DFT results

Q: What does r2SCAN meta-GGA give for the cubic silver oxide(221) surface (half a layer of Ag termination above O, from the bulk band edges)?
A: The electron affinity is 4.96 eV.

Q: What does r²SCAN+U give for a (001) slab of Na3CoO3 (sodium cobalt oxide) in P-1 (Na termination above O)?
A: The outer atoms move out from slab middle (Na) is -0.04 Å.

Task: estimate the r2SCAN meta-GGA result for the (111) surface of PdSb2 in Pa-3 (ending in 3 Sb over Sb).
Answer: tensile surface stress averaged over directions 0.7 N/m

Q: What does DD-RSH-CAM give for a Mg self-interstitial (Mg_i) in ordered Mg0.75Zn0.25O in Cmmm (remark: further charges may be stable)?
A: The transition level above valence band (+2/+1) is 5.92 eV, the transition level below conduction band (+2/+1) is 1.22 eV, the transition level above valence band (+1/0) is 6.54 eV and the transition level below conduction band (+1/0) is 0.61 eV.

Task: estimate the r2SCAN meta-GGA result for the (001) surface of GdTa3O9 in C2/m (ending in Gd over 2 O).
Answer: surface energy 1.02 J/m²

Task: estimate the r²SCAN+rVV10 result for the (101) surface of Y(NO3)3 in P21/c (ending in half a plane of O over half a plane of N2O4, YO, half a plane of O and NO).
Answer: calculated gap at face 3.25 eV

Task: estimate the HSE06 hybrid DFT result for the (21-30) surface of MgZn7O8 in P3m1 (ending in half a plane of Zn2O2 over half a plane of Zn2O2, half a plane of Zn2O2, MgO (out of MgZnO2) and Zn2O2, from the bulk band edges).
Answer: ionization potential 7.07 eV

Q: What does r2SCAN meta-GGA give for a (110) slab of Ti3TaN (titanium tantalum nitride) in Pm-3m (2 Ti termination above TiTaN)?
A: The work function is 3.31 eV.

Experimentally, Cu2HgGeS4 (I-42m) has a density of 5.5339 g/cm³ (low-temperature tetragonal, calculated from X-ray cell).
Task: estimate the r2SCAN meta-GGA result for stannite Cu2HgGeS4.
Answer: energy above hull 0.0 meV/atom, cohesive energy 3.37 eV/atom, density 5.52 g/cm³ and formation energy with spin-orbit coupling -0.381 eV/atom

Q: What does r2SCAN meta-GGA give for a (102) slab of warwickite-type MgGaO(BO3) (MgGa termination above MgGaO8, from the bulk band edges)?
A: The ionization potential is 7.08 eV.

Q: What does r2SCAN meta-GGA give for a dilute Zr solute in β-brass (CuZn) in Pm-3m (remark: it replaces Zn)?
A: The heat of solution at saturation is 1.43 eV and the change of volume is 11.3 Å³ per solute atom.

Q: What does r²SCAN with HSE06 band edges give for a substitutional Si impurity at the Al site (SiAl) in BaAl4S7 (barium aluminum sulfide) in Pmn21 (site 4b at 0.12 0.67 0.4, in the growth that favours it most)?
A: The formation energy with Fermi level in mid gap is 0.32 eV.

Task: estimate the r²SCAN+rVV10 with HSE06 band edges result for N vacancy in C2H10N2O6P2Zn2 in P21/c (in equilibrium with the phases into which the crystal would decompose).
Answer: formation energy with Fermi level in mid gap 2.07 eV

Task: estimate the r2SCAN meta-GGA result for a (110) slab of cubic diamond (carbon) (half a layer of C termination above C).
Answer: outer atoms move out from slab middle (C) -0.13 Å

Task: estimate the HSE06 hybrid DFT result for the vacancy-Ga pair (VIn–GaZn) in IGZO in P2/m (an ordered alloy) (remark: Ga_Zn–v_In can rearrange into a lower defect; shallow levels aren't counted).
Answer: lowest stable charge -2 e

Q: What does r2SCAN meta-GGA give for the (130) surface of K2SbF5 in Cmcm (ending in 2 F over KSb)?
A: The outer atoms move out from slab middle (F) is -0.23 Å.

Task: estimate the r²SCAN+rVV10 result for the In–Sb antisite pair in indium antimonide (charge: 0).
Answer: energy to exchange two nearby atoms 1.78 eV

Q: What does r2SCAN meta-GGA give for the ordered Hf0.125Ti0.875N(100) surface in Fm-3m (HfTi3N4 termination above Ti4N4 and, on the other side, Ti4N4 termination above HfTi3N4)?
A: The mean surface energy is 1.49 J/m² and the mean tensile surface stress averaged over directions is 3.8 N/m.

Q: What does r²SCAN with HSE06 band edges give for a substitutional C impurity at the N site (CN) in orthorhombic beryllium silicon nitride in Pna21 (site 4a at 0.08 0.62 0.37)?
A: The unpaired electrons (charge +1) is 0.00, the unpaired electrons (charge 0) is 1 and the unpaired electrons (charge -1) is 0.00.

Task: estimate the r²SCAN+U result for a (01-12) slab of FeGaF6 (iron gallium fluoride) in R-3 (half a layer of F termination above 2 F, FeGa, 2 F and 2 F).
Answer: surface energy 0.71 J/m²

Q: What does r2SCAN meta-GGA give for the intermetallic Ca2RhCuIn(010) surface in Imm2 (Ca termination above RhCuIn)?
A: The surface energy is 0.75 J/m².

Q: What does r²SCAN with HSE06 band edges give for a substitutional Cr impurity at the Zn site (CrZn) in Ca2CuZn2P3 (calcium copper zinc phosphide) in P63/mmc (in the growth that favours it most) (remark: further charges may be stable)?
A: The formation energy with Fermi level at valence band top (charge 0) is 0.37 eV and the formation energy with Fermi level at valence band top (charge -1) is 0.50 eV.

Q: What does r2SCAN meta-GGA give for the intermetallic MnAu2(101) surface in I4/mmm (half a layer of Au termination above Au and, on the other side, half a layer of Au termination above Mn)?
A: The mean surface energy is 1.40 J/m² and the mean tensile surface stress averaged over directions is 0.9 N/m.

Task: estimate the r2SCAN meta-GGA result for the ordered Ba0.5Sr0.5HfO3(001) surface in I-42m (BaSrO2 termination above Hf2O4, from the bulk band edges).
Answer: electron affinity -0.34 eV

Q: What does HSE06 hybrid DFT give for a substitutional Mg impurity at the In site (MgIn) in InGaO3 (indium gallium oxide) in R-3?
A: The transition level above valence band (+1/0) is 0.45 eV, the transition level below conduction band (+1/0) is 2.97 eV, the transition level above valence band (0/-1) is 0.84 eV and the transition level below conduction band (0/-1) is 2.58 eV.

Q: What does r²SCAN with HSE06 band edges give for a substitutional Cl impurity at the O site (ClO) in AgPtO2 (silver platinum oxide) in P2/m (site 2n at 0.41 0.5 0.77)?
A: The transition level above valence band (+1/0) is 1.61 eV and the transition level below conduction band (+1/0) is 0.04 eV.

Task: estimate the r²SCAN with HSE06 band edges result for a substitutional C impurity at the O site (CO) in Sr2Ge3O8 in C2/m (site 4i at 0.09 0 0.4).
Answer: unpaired electrons (charge +4) 0.00, unpaired electrons (charge +2) 0.00, unpaired electrons (charge +1) 1, unpaired electrons (charge 0) 0.00, unpaired electrons (charge -1) 1 and unpaired electrons (charge -2) 0.00

Q: What does r²SCAN+rVV10 give for CoSc7Br12 (cobalt scandium bromide) in R-3?
A: The energy of formation is -1.69 eV per atom.

Task: estimate the r²SCAN with HSE06 band edges result for a substitutional Sb impurity at the Sn site (SbSn) in TiSnO4 (titanium tin oxide) in Cm (site 2a at 0.68 0 0.65).
Answer: zero phonon line (hole capture at charge 0) 3.17 eV, relaxation energy (hole capture at charge 0) 0.64 eV, mean phonon energy (hole capture at charge 0) 80 meV, lower bound on the Huang Rhys factor (hole capture at charge 0) 8.0, classical barrier to nonradiative capture (hole capture at charge 0) 2.48 eV and emission peak if radiative (hole capture at charge 0) 2.53 eV

Task: estimate the r2SCAN meta-GGA result for a (001) slab of BaPt2Si2 (barium platinum silicide) in C2/c (Si termination above Pt).
Answer: tensile surface stress averaged over directions 0.5 N/m

Q: What does r²SCAN with HSE06 band edges give for Mg on Cu's site in Cu2HgGeSe2S2 in C2 (in the growth that favours it most)?
A: The formation energy with Fermi level at valence band top (charge +1) is -0.04 eV and the formation energy with Fermi level at valence band top (charge 0) is 0.71 eV.

Task: estimate the r²SCAN with HSE06 band edges result for Sn on Ti's site in Pb2ZrTiO6 in R3m.
Answer: unpaired electrons (charge +1) 1 and unpaired electrons (charge 0) 0.00